According to r2SCAN+rVV10//rev-vdW-DF2, CHNH2 on Al/Co-terminated CoAl(110) (remark: the same calculation in rev-vdW-DF2 missed its lab check; some starts fell apart, so it may be short-lived; the slab's lower magnetic state isn't used) has a formation energy referenced to gas-phase CH4, NH3 and H2 of 0.84 eV. At the HISS level, the F_O defect in a-In-Ga-Zn-O with a cation ratio of In:Ga:Zn = 1:1:2 (at an O site originally bonded to Zn at 1.97 Å, Zn at 2.07 Å, In at 2.13 Å, In at 2.29 Å, Fermi level at the conduction band minimum, against ½F2 and ½O2) (remark: a learned potential made the glass; not checked against measurements; one site in one model) shows a defect formation energy, q = +1 of -0.61 eV. At the RPBE//rev-vdW-DF2 level, Cp adsorbed on Mo(110) precovered with 11.4 O per nm² (1.75 nm² cell) (remark: the same calculation in rev-vdW-DF2 missed its lab check on clean surfaces; the layer has a lower arrangement that the search missed) shows an E_f (vs. CH4(g), H2(g)) of 6.48 eV. According to RPBE//rev-vdW-DF2, CH2C(C)CH on Ru(10-11) (remark: the same calculation in rev-vdW-DF2 missed its lab check) has an E_f (vs. CH4(g), H2(g)) of 4.76 eV.